| Compound | System | Method | Remark | Result |
|---|---|---|---|---|
| Si | defect pair of an interstitial N atom and substitutional C, charge -1, atom: N with 2 Si at 1.63 to 1.65 Å, part of the defect | HSE06 ΔSCF on r2SCAN geometries | such values missed their lab check; one k-point can split like atoms by about 0.3 eV | N 1s XPS chemical shift vs. N on the Si site (q = -1) -2.42 eV |
| amorphous oxide with a metal composition of In:Ga:Zn = 1:1:2 | O atom (bonded to 1 In and 2 Zn; 3.06 Å from the defect) at an O vacancy holding two H (charge +2; as one H on metal and a hydroxyl; the missing O was bonded to 1 In and 3 Zn; nearest metals Zn at 2.0 Å, Zn at 2.0 Å, In at 2.1 Å, Zn at 2.4 Å and Zn at 3.6 Å) | r²SCAN | such values missed their lab check; a learned potential made the glass | electric quadrupole coupling constant C_Q of the O-17 nucleus 4.87 MHz; electric-field-gradient (EFG) asymmetry η 0.57 |
| the 180° domain wall on (21-30) in wurtzite BeO | an IDB* with a kink every 2½ cells, whose step moves those kinks | LDA on r2SCAN+rVV10 geometries | not checked against measurements | E_DW 281.3 mJ/m²; ΔE‡ for a one-step displacement of the whole domain wall, per wall area 201.3 mJ/m² |
| gas-phase dissociation GeMe2(NMe2)⁻ → GeMe(NMe2) + CH3⁻ | - | ωB97M-V//ωB97X-D3(BJ) | not checked against measurements | dissociation energy D_0 2.70 eV |